Computed values

## breaking of the Si-O bond in a cluster model of SiO2, Si(OSiH3)2Cl-OSiH3, by HF with H3O⁺ participation in the aqueous phase, 3 extra explicit H2O, [preassociated etchant] = 1 M, associative mechanism
r2SCAN-D4/SMD//B3LYP-D4 results
remark: this method missed its lab check
ΔG of the reactant complex vs. separated reactants (25 °C): 42.5 kJ/mol
activation free energy ΔG‡ from the isolated reactants to TS1 at 25 °C (H transfer with formation of the Si-F bond): 72.5 kJ/mol
relative Gibbs energy of intermediate 1 (adduct, 25 °C, separated reactants = 0): 60.0 kJ/mol
free energy of intermediate 2 (an adduct) with respect to the isolated reactants at 25 °C: 55.9 kJ/mol
ΔG of the product complex vs. separated reactants (25 °C): 33.1 kJ/mol

## full-Heusler Au2ScAl
TASK results
remark: not checked against measurements; the lattice has imaginary phonons at 295 K in one or more functionals
Sharvin conductance per unit area through the (001) plane: 0.698 ×10¹⁵ S/m²
Sharvin conductance per unit area through the (110) plane: 0.734 ×10¹⁵ S/m²
Sharvin conductance per unit area through the (111) plane: 0.782 ×10¹⁵ S/m²
ballistic conductance per area, mean over all planes: 0.740 ×10¹⁵ S/m²

## aqueous conversion of [TaO(OH)4(H2O)]⁻ (distorted octahedral, singlet) to [Ta(OH)6]⁻ (octahedral, singlet), stoichiometry completed with H₂O(l)
PBE0-D3(BJ)/SMD//B3LYP-D4 with no outer waters results
remark: not checked against measurements
ΔG° at 25 °C: 0.2 kJ/mol

## beta-Si3N4 [P6_3/m, no. 176], oxygen interstitial (O_i), net magnetization 1 μB (q = -1), 0 μB (q = -2)
DD-r2SCAN results
remark: one charge is never the lowest (negative U); the carrier changes its orbital on the way; one vibration describes it poorly; such barriers missed their lab check, and real ones can be far lower
classical electron-capture energy barrier from the crossing of the configuration-coordinate curves, initial charge -1: 1.60 eV
Eb (Marcus), electron capture, q = -1: 0.66 eV
ΔEb for h⁺ capture (Marcus), initial charge state -2: 0.20 eV

## gas-phase dissociation SiEtF⁻ → SiF + C2H5⁻
ωB97M-V//ωB97X-D3(BJ) results
remark: not checked against measurements
energy of dissociation at 0 K: 3.66 eV

## symmetric Σ5 [001] tilt grain boundary on the (310) plane of CsCl-type NiAl containing Mn in place of Al, 1.29 solutes per nm² of boundary
PBEsol results
magnetic moment of the Mn solute: 3.55 Bohr magnetons

## Al(N(CH3)2)2(ad) + CoCl2(ad) → Al(N(CH3)2)2Cl(ad) + CoCl(ad) on CoAl(110) (Al/Co-terminated)
optB88-vdW//rev-vdW-DF2 results
remark: this method puts whole depositions too far uphill; the program warned about an electronic state
reaction energy with each species adsorbed separately: -0.72 eV

## isolated Mg_ad on θ-TaN(0001) (clean, Ta termination)
transition-state theory on rev-vdW-DF2 results
remark: the same calculation in r2SCAN+rVV10 missed its lab check on barriers
single-path hopping rate in the most favorable direction at 25 °C: 1.6e+10 s⁻¹
single-path hopping rate in the most favorable direction at 100 °C: 4.7e+10 s⁻¹

## clean Mo(110), reaction [C4H9S]* + TaCl5 → Cl* + [C4H9S]TaCl4* at a full inhibitor layer of butanethiol (bound by BuSH → C4H9S* + ½ H2; 5.9 per nm²), less one molecule per cell,, 1.54 nm² supercell
rev-vdW-DF2//r2SCAN+rVV10 results
remark: not checked against measurements; the top may be a constrained point on the way into the layer
saddle-point energy relative to the isolated reactants: 0.75 eV

## BF + O⁺ + 2e⁻ channel in the electron ionization of gas-phase BOF
PBE0-D3(BJ)//ωB97X-D3(BJ) results
remark: not checked against measurements
minimum energy thermochemically required for the reaction at 0 K: 21.28 eV

## bare monoclinic HfO2(001), etch step ClF3(g) → ClF (near the surface, with no covalent bond to it) + F (on 1 Hf and 1 O) + F (on 2 Hf) (ClF3 breaking its Cl-F bond), 1.06 nm² cell
rev-vdW-DF2//r2SCAN+rVV10 results
remark: not checked against measurements; the surface is metastable, as it has a lower form
reaction energy with the separated reactants as the zero of energy: -2.01 eV

## non-polar orthorhombic (Pbcn) HfO2 with Sc on 3.12% of the cation sites and F on 1.56% of the anion sites, stress-free, one quasi-random Hf31ScO63F cell
LDA results
remark: not checked against measurements
computed electronic band gap (counting any defect levels): 4.81 eV

## Mo substituting for Ti in amorphous Ti42Si8N50, site average
PBEsol on r2SCAN geometries results
remark: not checked against measurements; a learned potential made the glass
substitutional energy with respect to bulk molybdenum and bulk titanium: 2.21 eV

## FE o-phase HfO2 (Pca2_1) containing clusters of adjacent substitutional Y atoms (12.5% of cations) and compensating O vacancies (3.12% of O sites), Hf28Y4O62 supercell, cell shape and volume relaxed to zero stress
r2SCAN+rVV10 results
average clamped static dielectric constant: 24.1
static dielectric tensor component ε11 at fixed strain, with 1 along the long axis a: 20.3
low-frequency dielectric constant along [010], clamped cell: 23.4
ε33^S (static, polar axis c): 28.6

## atomic O on the Al-terminated θ-CuAl2(001) surface, oxygen coverage of 1.4 nm⁻², most stable position
BEEF-vdW on rescaled rev-vdW-DF2 geometries results
remark: the same calculation in rev-vdW-DF2 missed its lab check on pure metals
energy of adsorption per O atom from H2O gas with release of H2 gas (negative for an exothermic process): -2.02 eV

## the CsCl-type RuAl(110) / about 5 Å of melt-quenched TiN / CsCl-type RuAl(110) junction, the lowest in energy of 3 small samples, listed from the bottom up, close-packed rows parallel
RPBE results
remark: the same calculation in r2SCAN missed its lab check; a learned potential made the glass; the film has reacted with the leads
rigid-separation work at the weakest cleavage plane: 3.02 J/m2
W_sep (relaxed) at the weakest rigid cut: 1.80 J/m2
rigid work of separation (between the lower RuAl and the TiN): 3.02 J/m²
rigid work of separation (between the TiN and the upper RuAl): 3.32 J/m²

## Ir(CH2CHCH2)2 adsorbed on Ir(111)
rev-vdW-DF2 results
net QTAIM charge on the adsorbate: -0.06 e
work function shift on adsorption at 1 adsorbate per 1.03 nm²: -1.21 eV
highest harmonic wavenumber of the adsorbate: 3081 cm-1

## CH3N(CH2)CHC(CH2)O adsorbed at the Ni-terminated (100) face of δ-Ni2Si, with axes b < a < c
r2SCAN+rVV10//rev-vdW-DF2 results
remark: the same calculation in rev-vdW-DF2 missed its lab check
formation energy (gas-phase reference states: CH4, H2O, NH3, H2): 5.41 eV

## wurtzite Zn0.67Mg0.33O:Y with 8.33% cation-site substitution and 4.17% of cation sites vacant for charge compensation, zero pressure, one Zn26Mg16Y4O48 SQS
r2SCAN+rVV10 results
effective coordination of O atoms: 3.8
average bond length of O: 1.981 Å

## solid Ru(C10H18N2P)2(nbd) (C10H18N2P has SMILES CC(C)(C)c1n[n-]c(C(C)(C)C)p1), molecular crystal, P-1, Z = 2 (primitive cell), ordered model of the disordered structure
PBE0-D4//rev-vdW-DF2 results
remark: the same calculation in rev-vdW-DF2 missed its lab check on differences between like compounds
static sublimation energy without vibrational contributions: 134.4 kJ/mol
heat of sublimation at 298 K (approximated as static energy − 2RT): 129.5 kJ/mol
D4 term of the sublimation energy excluding zero-point and thermal effects: 163.2 kJ/mol

## bond scission in adsorbed CH3C yielding CH2C* + H* on the Si/Ti-terminated (131) plane of the C54 polymorph of TiSi2 (Miller indices for a < b < c)
rev-vdW-DF2 results
remark: not checked against measurements
reaction energy with each species adsorbed separately: 0.15 eV

## a-Al2O3 (7.2 OH/nm²), tetrakis(dimethylamido)molybdenum adsorbed on a full inhibitor layer of acetylacetone (enol) (bound by Hacac + OH* → C5H7O2* + H2O; 3.6 per nm²), less one molecule per cell,, 1.11 nm² supercell
rev-vdW-DF2//r2SCAN+rVV10 results
remark: not checked against measurements; one patch of a glass that a learned potential made; the slab has a lower form
non-dissociative adsorption energy (negative if bound): -0.62 eV

## wurtzite-structured Al0.75Sc0.25N(0001) thin film with zirconium (0001) top and bottom electrodes shorted together, 8 cation planes thick, ordered alloy with zigzag chains of the rarer cation, hcp Zr strained to fit the film, single domain, at the interface that the polarization points toward
r2SCAN+rVV10 results
remark: not checked against measurements; an interface reacted
interfacial separation (outermost film cations to first electrode plane): 2.45 Å
first-layer buckling of the electrode: 0.30 Å
Bader charge per unit area of the electrode half nearer the interface: 2.12 e/nm²
average atoms-in-molecules (AIM) charge q(N) of the film's outermost nitrogen: -2.29 e
maximum height of the film's N atoms above its outermost cation plane: -0.34 Å

## gas-phase dissociative electron attachment e⁻ + AlMe2Ph → AlMePh + CH3⁻
PBE0-D3(BJ)//ωB97X-D3(BJ) results
remark: not checked against measurements
minimum energy thermochemically required for the reaction at 0 K: 3.50 eV